First-principles data

Rb5AuO2Te (P4/mmm)
functional: PBEsol+D3(BJ)
volume per atom: 31.4 Å³ per atom

CaTeO4 (Pbcn)
functional: rev-vdW-DF2
calculated width of the largest electronic gap close to EF: 2.548 eV
calculated E_LUMO − E_HOMO: 2.548 eV

BaNiSi (P4/nmm)
functional: MACE-MPA-0 (machine-learned potential)
c44: 10.46 GPa
Poisson's ratio (Hill): 0.249
polycrystalline longitudinal elastic wave velocity vl: 3.411 km/s
transverse acoustic velocity vT in polycrystalline form: 1.972 km/s
θD from the mean sound velocity: 214.4 K

SrTa4O11 (P6322), Na on the Ta site (NaTa) (site 1 of 2), 1/8 substitution
functional: r²SCAN+D3(BJ)
net μ_spin per cell: 4 μ_B
maximum site-projected spin moment: 0.502 μ_B

LiGaPb2O6 (P-31m), In on the Pb site (InPb), 1/6 substitution
functional: PET-MAD-S 1.6+D3(BJ) (machine-learned potential)
energy of substitution: -0.94 eV

MoPt6Ni5 (Cmmm)
functional: r²SCAN+rVV10
DOS near EF (about ±0.4 eV): 0.947 states/eV per atom
spin polarization P close to the Fermi level: -43.31 %
maximum site-projected spin moment: 0.879 μ_B

YIrGe(1 1 0) slab (Pnma), 7.2 Å thick film
functional: TM
DOS near EF (about ±0.2 eV): 0.577 states/eV per atom

In2Ga3Sb5 (F222), Sn on the Sb site (SnSb) (next to 4 Ga and 2 Sb), 1/15 substitution
functional: MS0
DOS near EF (about ±0.4 eV): 0.410 states/eV per atom

scheelite LiYF4(0 0 1) slab, 10.7 Å thick film
functional: GW (G₀W₀@r²SCAN)
remark: doubtful
calculated minimum direct energy gap: 11.27 eV
expt.: bulk LiYF4 (scheelite, I41/a): band gap = 10.3 eV (single crystal)

K2Li4AsSb (Pmm2), Ge substituting for Sb, 1 in 4
functional: r²SCAN
lattice parameter a: 4.539 Å
b-axis length: 6.873 Å
unit-cell edge length c: 6.468 Å
average distance from the impurity site to the 6 nearest atoms: 2.690 Å
ΔV_atom/V_atom: -0.901 %

Cs4RhO4(1 0 0) slab (I4/m), 4.3 Å thick film
functional: GGA-PBEsol
remark: not the ground state
IP: 1.79 eV

ZnIn2SnAs4 (I-42m), Au on the Zn site (AuZn), 1/4 substitution
functional: OFR2
remark: doubtful: it includes the strain energy of another functional's geometry
energy of substitution: 1.17 eV

scheelite-type YVO4 (I41/a), Te substituting for V, 1 in 4
functional: r²SCAN
calculated width of the largest electronic gap close to EF: 1.476 eV
calculated E_LUMO − E_HOMO: 0.750 eV
expt.: undoped YVO4 (I41/amd): band gap = 3.5 eV (host of activated phosphor)

RhPt4Al5 (P4/m), neutral Al vacancy (14-fold site), 30-atom cell
functional: HSE
DOS near EF (about ±0.4 eV): 0.351 states/eV per atom

Ba2HfSe4 (P21/m)
functional: GW (G₀W₀@PBE)
calculated energy gap: 3.26 eV

In2Ga5Sb7 (Cm), Te substituting for Sb (site 1 of 7), 14.3% Te
functional: r²SCAN
calculated E_LUMO − E_HOMO: 0.000 eV

GeSb2Te4 (Pbam), neutral Sb-on-Ge antisite, 28-atom cell, from the pure elements
functional: rev-vdW-DF2
formation energy E_f: 0.18 eV

MgZnGa6 (P4/mmm), neutral Ga vacancy (VGa) (next to 8 Ga and 4 Mg), supercell size: 32 atoms
functional: GGA-PBEsol
average outward movement of the atoms coordinating the defect site: -0.070 Å
maximum displacement of a host atom from its unrelaxed position: 0.344 Å

MnCo4Ge6 (I-42m), Ga on the Ge site (GaGe) (4-fold site), 1/18 substitution
functional: DFT-LDA
remark: doubtful: it includes the strain energy of another functional's geometry
energy of substitution: -0.19 eV

AgGaS2 (Pna21)
functional: AK13
effective mass of electrons: 0.32 m_0

Sn3Ge3Si (P1)
functional: GGA-PBEsol
DOS near EF (about ±0.4 eV): 0.116 states/eV per atom

Y2SbTe (P4/mmm)
functional: r²SCAN+SOC
remark: doubtful: it includes the strain energy of another functional's geometry
formation energy from the elements: -1.52 eV/atom

PdSe6I2, As on the Se site (AsSe) (site 2 of 3) in a sheet, 1/24 substitution
functional: rVV10
IP: 5.62 eV

ScZr3Co8 (R3m), Ti substituting for Sc, 1 in 4
functional: GGA-PBEsol
energy of substitution: 0.17 eV

Ga6SbAs5 (P31m), (10-10) surface, 12.1 Å film
functional: GGA-PBEsol
CBM depth below vacuum: 3.98 eV

ScAuCuGa(1 1 0) slab (F-43m), 8.9 Å thick film
functional: r²SCAN
E_vac − EF: 4.04 eV

BaRuAs (P4/nmm)
functional: r²SCAN
lattice parameter a: 4.200 Å
unit-cell edge length c: 9.932 Å
D_calc: 5.939 g/cm³
mean nearest-neighbour (NN) spacing: 2.748 Å
average distance from As to its 4 nearest neighbors: 2.439 Å

Cd2SeTe(0 1 0) slab (Cm), 6.7 Å thick film
functional: GGA-PBEsol
IP: 5.57 eV

MnPdP(1 0 0) slab (P4/nmm), 9.1 Å thick film
functional: GGA-PBEsol
surface energy γ: 1.73 J/m2

L12 PdCu3 (Pm-3m), Bi on the Pd site (BiPd), 1/8 substitution
functional: r²SCAN+SOC
remark: doubtful: it includes the strain energy of another functional's geometry
energy of substitution: 1.69 eV

V2Ni13(1 0 0) slab (P-1), 8.5 Å thick film
functional: PET-OMat-S (machine-learned potential)
surface energy γ: 2.49 J/m2

Hf2Zr5C3N4 (Cm), neutral Zr vacancy (site 2 of 5), 42-atom cell, from the pure elements
functional: GGA-PBEsol
formation energy E_f: 6.46 eV